DFT results

When O₆Sc₅ in C2/m is calculated with r²SCAN+rVV10, the volume per atom is 11.5 Å3/atom.